DFT results

With r2SCAN on r2SCAN+rVV10 geometries, we obtain for a surface Ru atom (bonded to 9 Ru, and to F of the adsorbate; 1.2 Å below the adsorbate-free surface's top heavy atom) beside intact adsorbed CF2 on Ru(0001), with a quarter layer of O in hcp hollows (2×2) (coverage 0.99 per nm²) (remark: at best metastable, as a reacted form is lower) a Bader charge on Ru in the ground state of 0.12 e and a Bader charge on core-ionised Ru, counting the hole's positive charge of -0.17 e.